[r2SCAN+rVV10] LaPtPO (C2/m): ρ_calc = 9.07 g/cc, decomposition energy (negative if stable) = 48 meV per atom, energy of cohesion = 6.33 eV per atom, N(E_F) = 0.30 per eV per atom
[HSE06] Cu4AgZn4Ga (P4/m): calculated band gap = 0.0 eV